Within DFT (r2SCAN), In2O7Ti2 [C2/m] is found to have a CBM effective mass of 1.50 m₀.